{"compound": "low-density amorphous InGaZnO₄ (5.53 g/cm³)", "system": "Ga atom (bonded to 4 O; 3.05 Å from the defect) at an O vacancy (charge +2; the missing O was bonded to 3 Ga and 1 Zn; nearest metals Ga at 2.1 Å, Zn at 2.3 Å, Ga at 2.4 Å, Ga at 2.4 Å and Ga at 3.1 Å)", "method": "r²SCAN", "remark": "not checked against measurements; a learned potential made the glass; without the cell's charged background, about 0.2 eV higher per unit of positive charge; with the core hole its sign may differ", "initial-state Ga 1s core-level binding energy shift relative to the Ga average in the defect-free film [eV]": 0.39, "initial-state contribution to the Ga 1s binding energy shift, referenced to the same atom with no defect present [eV]": 0.26}
{"compound": "amorphous In-Ga-Zn-O (In:Ga:Zn = 1:3:2)", "system": "Ga atom (bonded to 4 O; 3.95 Å from the defect) at interstitial H (charge +1; as a hydroxyl; nearest metals Ga at 2.4 Å, Zn at 2.5 Å, Ga at 2.9 Å, In at 3.0 Å and In at 3.0 Å)", "method": "r²SCAN", "remark": "not checked against measurements; a learned potential made the glass; without the cell's charged background, about 0.2 eV higher per unit of positive charge; with the core hole its sign may differ", "initial-state Ga 1s core-level binding energy shift relative to the Ga average in the defect-free film [eV]": 0.07, "initial-state contribution to the Ga 1s binding energy shift, referenced to the same atom with no defect present [eV]": 0.12}
{"compound": "amorphous-phase Ga₂O₃", "system": "Ga atom (bonded to 5 O; 3.21 Å from the defect) at an O vacancy (charge +2; the missing O was bonded to 3 Ga; nearest metals Ga at 1.8 Å, Ga at 2.2 Å, Ga at 2.4 Å, Ga at 2.4 Å and Ga at 3.2 Å)", "method": "r²SCAN", "remark": "not checked against measurements; a learned potential made the glass; includes a lasting rearrangement of the glass; without the cell's charged background, about 0.2 eV higher per unit of positive charge; with the core hole its sign may differ", "initial-state Ga 1s core-level binding energy shift relative to the Ga average in the defect-free film [eV]": 0.17, "initial-state contribution to the Ga 1s binding energy shift, referenced to the same atom with no defect present [eV]": 0.32}